Computed values

formula  symmetry  case  theory  remark  result
CoSi2 (cobalt silicide)  C2/m, no. 12  -  DFT-LDA  -  average DOS within approximately ±0.2 eV of the Fermi level 0.416 states/eV per atom
intermetallic TiNiCu4Al2  Pmmm, no. 47  -1% equibiaxial strain in (010)  r2SCAN+rVV10  -  average DOS within approximately ±0.2 eV of the Fermi level 0.566 states/eV per atom
HfTiSSe2Te  Pm  -  DFT-LDA  doubtful: the cell's symmetry or starting geometry may have kept it from a lower structure  average DOS within approximately ±0.2 eV of the Fermi level 0.250 states/eV per atom
HfNi2Al5  I4/mmm  -1.5% biaxial strain in the (001) plane  r2SCAN+rVV10  -  average DOS within approximately ±0.2 eV of the Fermi level 0.270 states/eV per atom; strain energy Es 5.410 meV/atom; avg. in-plane stress (+ = tension) -4.184 GPa